crystal; space group; functional; ratio of absorption cross-section to particle volume for a small sphere suspended in water at wavelengths of 400 to 700 nm [μm²/μm³]; ratio of absorption cross-section to particle volume for a small sphere suspended in water at wavelengths of 700 to 1350 nm [μm²/μm³]
Nb2Pd; Fmmm; r²SCAN; 12; 3.2